DFT results

sapphire (alumina), P_O | DFT-HSE06 | distance from the P atom to its nearest neighbour, O (charge +7) 1.51 Å | displacement of the P atom from the lattice site (charge +7) 2.15 Å | distance from the P atom to its nearest neighbour, O (charge +5) 1.53 Å | displacement of the P atom from the lattice site (charge +5) 1.29 Å | distance from the P atom to its nearest neighbour, O (charge +4) 1.60 Å | displacement of the P atom from the lattice site (charge +4) 1.27 Å
monoclinic zirconia (P21/c), P_i | DFT-HSE06 | distance from the P atom to its nearest neighbour, O (charge +5) 1.53 Å | distance from the P atom to its nearest neighbour, O (charge +3) 1.59 Å | distance from the P atom to its nearest neighbour, O (charge +1) 1.69 Å | distance from the P atom to its nearest neighbour, O (charge -1) 1.73 Å | distance from the P atom to its nearest neighbour, Zr (charge -3) 2.46 Å